ordered Ta0.5Nb0.5NiAl2 (Cm, No. 8), at 5 GPa
functional: DFT (PBEsol)
density of electronic states g(E) within roughly 0.2 eV on either side of the Fermi level: 0.750 states/eV per atom

Ba3Cd2Bi3 (P-4m2, No. 115)
functional: MS2
calculated Eg: 0.00 eV